Calculated properties

CrSiPO (P4/nmm) by r²SCAN -> nearest neighbours (Cr–O) 2.03 Å, nearest neighbours (Si–P) 2.33 Å
Pt2CoMn (P4/mmm) by r²SCAN -> sizes of spin moments (with spin-orbit coupling, Mn) 3.93 μB, sizes of spin moments (with spin-orbit coupling, Co) 2.16 μB
tetragonal TlSe (I4/mcm) by r2SCAN+rVV10 -> shear modulus 15.3 GPa, Young's modulus 39.4 GPa, Poisson ratio 0.29, density 8.32 g/cm³, hydrostatic bulk modulus 30.3 GPa, universal anisotropy index 0.29; vs measured: density = 8.15 g/cm³ (tetragonal), bulk modulus = 26.8 GPa (TlSe type (TlSe I), polycrystal, 298 K, high-pressure X-ray diffraction)
HgCuTl2Cl6 (C2/m) by r2SCAN+rVV10 -> distance to the next valence band of its spin 0.28 eV
La2H2ICl3 (P3m1) by r2SCAN+rVV10 -> electrons per atom (filled shells, La 5d) 1.8, electrons per atom (filled shells, La 4f) 0.2, band centre from the valence band top (filled shells, La 4f) -1.53 eV, electrons per atom (filled shells, H 1s) 1.1, band centre from the valence band top (filled shells, H 1s) -1.59 eV, electrons per atom (filled shells, I 5p) 5.2
calcite LuBO3 (R-3c) by GW (G0W0@r2SCAN) -> calculated least direct gap 8.37 eV, quasiparticle weight at valence top 0.80, quasiparticle weight at conduction bottom 0.86, calculated band gap with spin-orbit coupling 7.93 eV, calculated least direct gap with spin-orbit coupling 8.26 eV
ZnBi4O9 (P2/c) by r²SCAN -> shear modulus 37.9 GPa, Young's modulus 99.3 GPa, Poisson ratio 0.31, density 8.61 g/cm³, hydrostatic bulk modulus 83.8 GPa, universal anisotropy index 0.22
Ga4Zn3PdLa2 (P-4m2) by r²SCAN -> field gradient Vzz (La) 4.06 ×10²¹ V/m², field gradient's asymmetry (La) 0.69, quadrupole coupling size (La) 20.2 MHz, highest NQR line (La) 4.12 MHz, field gradient Vzz (Pd) -1.29 ×10²¹ V/m², field gradient's asymmetry (Pd) 0.00
Al4NbY (F-43m) by r²SCAN -> permittivity at 633 nm (ε1) 9.2, permittivity at 633 nm (ε2) 29
Tc2GdP2 (I4/mmm) by r²SCAN -> plasma frequency 4.63 eV, rms Fermi velocity 4.99 ×10⁵ m/s, resistivity times mean free path 12.0 ×10⁻¹⁶ Ω m², lowest plasma frequency 4.07 eV, highest plasma frequency 5.59 eV, resistivity times mean free path along best axis 8.94 ×10⁻¹⁶ Ω m²
CrFeNiO4 (P2_1) by HSE06 -> sizes of the largest moments within atomic spheres (Fe) 4.03 μB, sizes of the largest moments within atomic spheres (Cr) 2.45 μB, sizes of the largest moments within atomic spheres (Ni) 1.66 μB, sizes of the largest moments within atomic spheres (O) 0.17 μB
Mo8W2Sc (C2/m) by r²SCAN -> electrons per atom (filled shells, Sc 3d) 1.9, band centre from the Fermi level (filled shells, Sc 3d) -1.64 eV, electrons per atom (filled shells, W 5d) 4.8, band centre from the Fermi level (filled shells, W 5d) -2.94 eV, electrons per atom (filled shells, Mo 4d) 5.2, band centre from the Fermi level (filled shells, Mo 4d) -2.57 eV